DFT results

MoRe in R-3m, (10-10) surface, 4.8 Å film by GGA-PBE => surface energy per unit area 2.75 J m-2
CaI₂ in Pnnm, orthorhombic by r²SCAN => a-axis length 7.141 Å, lattice parameter b 7.595 Å, lattice parameter c 4.621 Å